Simulation summary

Formula & Space group & System & Method & Remark & Result \\
\hline
HfO2/SiO2 on Si0.75Ge0.25(001) strained to Si & - & model's 18 Si atoms bonded to four Si in the Si0.75Ge0.25 in a stack & PBEsol on HSE06 geometries & atoms' shifts narrowly missed their lab check; one small model of the interface; the alloy is an ordered stand-in; the frozen core made Si's shifts 12% too large in test molecules & mean initial-state ΔBE(Si 2p) relative to the Si$_{0.75}$Ge$_{0.25}$ interior average -0.02 eV; lowest initial-state contribution to the silicon 2p chemical shift from the mean peak position inside the Si$_{0.75}$Ge$_{0.25}$ -0.21 eV; maximum Si 2p BE shift in the initial-state approximation, referenced to the mean BE inside the Si$_{0.75}$Ge$_{0.25}$ 0.12 eV \\
hydroxylated α-Al$_{2}$O$_{3}$(0001) with a bridging OH density of 15.3 nm⁻² & - & band of the bend of OH bonded to two Al (the 2nd highest in wavenumber of 4 such; 2 modes per cell) at the reacting site before the step O-H* + SiMe3Cl → O-SiMe3* + HCl, cell area 1.4 nm² & DFT-PBEsol & not checked against measurements; rough, from few k-points & sum of the two in-plane components of the infrared intensity per cell 300 km/mol \\
the 180° domain wall on (11-20) in wurtzite Al0.833Sc0.083B0.083N & - & the armchair inversion boundary, one random arrangement of 240 sites & r2SCAN+rVV10 & - & unit-cell parameter a in the single-domain state 3.102 Å; monodomain lattice parameter c 4.921 Å \\
the gas-phase ion-pair formation e⁻ + GaF3(py) → GaF3⁻ + pyridine⁺ + e⁻ & - & py: pyridine & r2SCAN-D4//ωB97X-D3(BJ) & not checked against measurements & E$_{th}$ (thermochemical, 0 K) 8.65 eV \\
free pair of neutral calcium and ruthenium atoms & - & pair energy minus the sum of the isolated-atom energies, lowest state found & scalar-relativistic ωB97M-V & not checked against measurements & interatomic potential energy U(r) at r = 2 Å -0.423 eV \\
reaction HI* → H* + I* on Al/Ni-terminated NiAl(110) precovered with 4.3 I per nm² & - & surface cell area 0.94 nm² & harmonic transition-state theory on rev-vdW-DF2 & this method missed its lab check on clean surfaces' barriers; any barrier to entering the layer is left out & log10 γ (reaction probability per gas-phase collision with the surface, no blocking by the layer, 300 °C) -0.2 \\
amorphous Ga$_{2}$O$_{3}$ containing one interstitial H$_{2}$ molecule & - & average over sites adjacent to voids & r2SCAN + transition-state theory & a learned potential made the glass; not checked against measurements & log10 of the rate per second for H$_{2}$ converting to one H on a metal site and a hydroxyl, lowest-barrier path, charge 0, at 100 °C 0.2; log10 of the rate per second for H$_{2}$ converting to one H on a metal site and a hydroxyl, lowest-barrier path, charge 0, at 250 °C 3.5; log10 of the rate per second for H$_{2}$ converting to one H on a metal site and a hydroxyl, lowest-barrier path, charge 0, at 400 °C 5.3 \\
Si$_{0.5}$Ge$_{0.5}$(100)-(2×1) with the single dangling bond of every dimer atom passivated by H & - & band of the bend of GeH bonded to two Ge and Si (2 modes per cell) at the reacting site after the step Si-H* + Hf(NMe2)4 → Si-Hf(NMe2)3* + HNMe2, cell area 1.2 nm² & DFT-PBEsol & one random arrangement of the alloy; the product may have lower forms & intensity-weighted mean harmonic frequency 550 1/cm \\
F⁻ attack on BF$_{2}$–OSi(OH)$_{3}$ with B–O bond rupture in water (molecular model of borosilicate glass) & - & with 3 extra explicit water molecules and 1 M etchant, via an associative route & ωB97M-V/SMD//B3LYP-D4 & this method missed its lab check & electronic energy ΔE of the prereaction complex referenced to the free reactants -56.3 kJ mol⁻¹; relative electronic energy of the first intermediate (adduct, separated reactants = 0) -133.3 kJ mol⁻¹; electronic energy change from the isolated reactants to transition state 2 (hydrogen transfer) -57.6 kJ mol⁻¹; electronic energy of the adduct intermediate IM2 with respect to the separated reactants -79.1 kJ mol⁻¹; electronic energy of the third transition state relative to the separated reactants (B-F forms and B-O breaks) -2.9 kJ/mol; relative electronic energy of the product complex (separated reactants set to zero) -150.6 kJ mol⁻¹ \\
OH-terminated amorphous Ta$_{2}$O$_{5}$ (4.7 OH nm⁻²) & - & reaction O-H* + MoO2Cl2 → O-MoO2Cl* + HCl at a full inhibitor layer of bis(dimethylamino)dimethylsilane (bound by SiMe2(NMe2)2 + H* → SiC4H12N* + C2H7N; 3.1 per nm²), 1.27 nm² supercell & HSE06-D3(BJ)//r2SCAN+rVV10 & not checked against measurements; one patch of a glass that a learned potential made; the slab has a lower form & final-state energy with products adsorbed, relative to reactants at infinite separation 0.32 eV \\
wurtzite ZnO with Be on 25% of the cation sites & - & (0001) film at +1% biaxial strain, one quasi-random Zn36Be12O48 cell & DFT (LDA) & not checked against measurements & ε$_{⊥}$(0) relative to c at fixed strain 8.96; static k value along c at fixed strain 9.87 \\
CH$_{2}$CHCHCH$_{2}$* + O* -> CH$_{2}$CHCCH$_{2}$* + OH* on Mo (110) & - & - & harmonic transition-state theory on RPBE//rev-vdW-DF2 & - & base-10 logarithm of the per-site forward rate constant in s⁻¹ at 200 °C and unit coverages -1.0; base-10 logarithm of the per-site forward rate constant in s⁻¹ at 300 °C and unit coverages 1.5; base-10 logarithm of the per-site forward rate constant in s⁻¹ at 400 °C and unit coverages 3.2; lg(k$_{rev}$/s⁻¹) at 300 °C, site-normalised, unit coverages 6.3 \\
vitreous ZrO$_{2}$ & - & one He atom, diffusion bottleneck of a single cell, in an Zr4O4 ring, centered 1.54 Å from the closest atom of the guest-free glass, closest contact d(He–O) = 1.93 Å & r2SCAN+rVV10 & not checked against measurements; a learned potential made the glass; bonds of the glass change & E$_{TS}$ − E$_{gas}$ for permeation (TS: highest point of the easiest path through the glass, gas: free-gas reference state) 2.30 eV; E$_{TS}$ − E$_{min}$ for diffusion (TS: highest point of the easiest path through the glass, min: lowest-energy site) 2.12 eV; ΔE$_{ZPE}$ for the barrier to permeation 0.10 eV \\
α-quartz SiO2 & P3221 & B on Si's site next to interstitial Cu, charge +1, spin 1/2, about C1 symmetry, nucleus: O with 2 Si at 1.68 to 1.69 Å and 1 Cu at 1.93 Å, 1.93 Å from the atom with the most spin & DFT-HSE06 & - & l = 1 component of the spin population in the atom's PAW sphere 0.024 electrons \\
single Rh adatom on clean ZrN(100) & - & - & rev-vdW-DF2 & the same calculation in r2SCAN+rVV10 missed its lab check on metal adatoms; the program warned about an electronic state & E$_{b}$ of the adatom relative to the free atom (negative = bound) -4.902 eV \\
interstitial O in amorphous In-Ga-Zn oxide (In:Ga:Zn = 10:1:1) & - & at a site where it rests at charge 0 as a peroxide ion, with O bonded to In at 2.24 Å, Ga at 2.26 Å, In at 2.27 Å, and O bonded to In at 2.14 Å, In at 2.29 Å, Fermi level at the conduction band minimum, against ½O2 & DFT-HSE06 & a learned potential made the glass; not checked against measurements, and a related check on crystals missed; one site in one model & E^f (q = 0) 0.99 eV; E^f (q = -2) 0.03 eV \\